Simulation summary

Crystal & Space group & Theory & net spin moment [μ_B/atom] \\
\hline
ScZrMnCo3 & R3m & r2SCAN & 0.9 \\
Co2 Ni1 Sc3 & P4/mmm, tetragonal & r2SCAN & 0.1 \\
PbGa2UCl8 & P2/m & r²SCAN+rVV10 & 0.2 \\
Co5 Ga1 Ti6 & Immm, orthorhombic & r2SCAN & 0.4 \\
LaCoRhAs2 & P4/nmm & r2SCAN & 0.2 \\
Pt1 Se4 V1 & Cm, monoclinic & r²SCAN+rVV10 & 0.2 \\
Ag1 C2 Hg1 O6 & C2/c, monoclinic & r2SCAN & 0.0 \\
Pd4 Sc1 Zr3 & I4/mmm, tetragonal & r2SCAN & 0.0 \\
Ba4 Pt1 & Cmce, orthorhombic & r²SCAN+rVV10 & 0.1 \\
Fe1 Ga1 Hf1 Rh1 & F-43m, cubic & r2SCAN & 0.0 \\
F8 Li2 U1 Y1 & I-4, tetragonal & r²SCAN+U & 0.2 \\
Cl6 Cu1 Mo1 Rb1 & C2, monoclinic & r²SCAN+U+rVV10 & 0.0 \\
Cu5 Mn1 Pd6 & Cmmm, orthorhombic & r2SCAN & 0.0 \\
V2Pd9Al & P4/mmm & r2SCAN & 0.0 \\
Ni2 Pt3 Zn4 & C2/m, monoclinic & r2SCAN & 0.0 \\
Sc4Co2Pt & R-3m & r2SCAN & 0.0 \\
Co2 Si1 V1 & P4/mmm, tetragonal & r2SCAN & 0.0 \\
C4H10Cl4O2W & Cc, monoclinic & r²SCAN+rVV10 & 0.1 \\
Ba6IrP & P-31m & r²SCAN+rVV10 & 0.1 \\
Ce1 O5 Ti2 & P-1, triclinic & r²SCAN+U & 0.0 \\
Ac1 Co1 F6 & C2/m, monoclinic & r²SCAN+U & 0.0 \\
In3 Sc4 Ti1 & I4/mmm, tetragonal & r2SCAN & 0.0 \\
Zr4Co3Ru & Pmmm & r2SCAN & 0.4 \\
Ca3SbO6 & R-3 & r2SCAN & 0.1 \\